tetragonal Ba2Hf2N3F3 in P-4m2, #115 by PET-MAD-S 1.6+D3(BJ) (machine-learned potential) → bulk modulus K 129 GPa